Computed values

| formula | symmetry | system | theory | E(ε) − E(0) [meV per atom] | mean in-plane stress σ∥ (positive = tensile) [GPa] |
|---|---|---|---|---|---|
| Ge₃SiO₈ | R3̄, #148 | -3% isotropic strain within the (101̄0) plane | DFT (r2SCAN) | 32.48 | -21.53 |